1. MoRh2 in Pnma, #62, (001) slab, film 12.3 angstroms in thickness: HISS (remark: doubtful: it includes the strain energy of another functional's geometry) surface energy σ 3.08 J/m2
2. CaAg2S2 in P-3m1, (11-20) surface, 6.2 Å film: r2SCAN surface energy σ 0.71 J/m2
3. ThZn4 in I4/mmm, #139, (100) slab, film 4.2 angstroms in thickness: optPBE-vdW (remark: doubtful: it includes the strain energy of another functional's geometry) surface energy σ 1.17 J/m2
4. FeRh2In in Fm-3m, #225, (110) slab, film 4.4 angstroms in thickness: HSE06 (remark: doubtful: it includes the strain energy of another functional's geometry) surface energy σ 1.66 J/m2
5. AuAsTe in C2/m, #12, (001) slab, film 13.1 angstroms in thickness: SCAN+rVV10 (remark: doubtful: it includes the strain energy of another functional's geometry) surface energy σ 0.36 J/m2
6. Ta4W in I4/m, #87, (100) slab, film 7.3 angstroms in thickness: LDA (remark: doubtful: it includes the strain energy of another functional's geometry) surface energy σ 3.46 J/m2
7. Cs2SnCl2At2 in I4/mmm, #139, (100) slab, film 5.6 angstroms in thickness: r2SCAN surface energy σ 0.12 J/m2
8. MgAgSn in I4/mmm, #139, (110) slab, film 9.0 angstroms in thickness: r²SCAN+SOC (remark: doubtful: it includes the strain energy of another functional's geometry) surface energy σ 0.60 J/m2
9. CrGeO4 in I4_1md, #109, (110) slab, film 8.8 angstroms in thickness: HSE03 (remark: doubtful: it includes the strain energy of another functional's geometry) surface energy σ 1.24 J/m2
10. AgCu2Al4 in R-3m, #166, (10-11) slab, film 12.0 angstroms in thickness: r2SCAN surface energy σ 1.17 J/m2
11. Sc2Pt2In in P4/mbm, #127, (101) slab, film 12.1 angstroms in thickness: r2SCAN surface energy σ 1.45 J/m2
12. WPt4 in I4/m, #87, (110) slab, film 8.8 angstroms in thickness: r²SCAN+D3(BJ)-ATM+SOC (remark: doubtful: it includes the strain energy of another functional's geometry) surface energy σ 2.63 J/m2
13. Sc2Te3 in Immm, #71, (010) slab, film 8.7 angstroms in thickness: BEEF-vdW (remark: doubtful: it includes the strain energy of another functional's geometry) surface energy σ 0.30 J/m2
14. ordered K2Mg0.5Cd0.5Sn in P-6m2, #187, (11-20) slab, film 10.4 angstroms in thickness: r2SCAN surface energy σ 0.34 J/m2
15. Cd2ZnSe3 in P3m1, #156, (11-20) slab, film 4.2 angstroms in thickness: MACE-MPA-0 (machine-learned potential) surface energy σ 0.20 J/m2
16. Co4Ga3Al in P4/mmm, (110) surface, 4.0 Å film: HISS (remark: doubtful: it includes the strain energy of another functional's geometry) surface energy σ 0.51 J/m2
17. L12 TiPt3, (311) slab, film 5.9 angstroms in thickness: r2SCAN surface energy σ 2.30 J/m2
18. Mg6RhAg in I4/mmm, (100) surface, 11.4 Å film: HSE06 (remark: doubtful: it includes the strain energy of another functional's geometry) surface energy σ 0.94 J/m2
19. Cu2O in Cmcm, (100) surface, 7.4 Å film: vdW-DF3-opt2 (remark: doubtful: it includes the strain energy of another functional's geometry) surface energy σ 0.53 J/m2
20. Ag2TeS in Cmc21, (110) surface, 12.2 Å film: optB86b-vdW (remark: doubtful: it includes the strain energy of another functional's geometry) surface energy σ 0.55 J/m2
21. TiMo3 in Fm-3m, #225, (110) slab, film 8.8 angstroms in thickness: PBEsol surface energy σ 2.83 J/m2
22. WTiO4 in P2_1, #4, (001) slab, film 5.1 angstroms in thickness: PBEsol surface energy σ 1.43 J/m2
23. LaYRuCu in F-43m, (110) surface, 9.8 Å film: SevenNet-l3i5 (machine-learned potential) surface energy σ 0.55 J/m2
24. MgW4Ir5 in P4/mmm, #123, (110) slab, film 5.9 angstroms in thickness: PBEsol surface energy σ 3.38 J/m2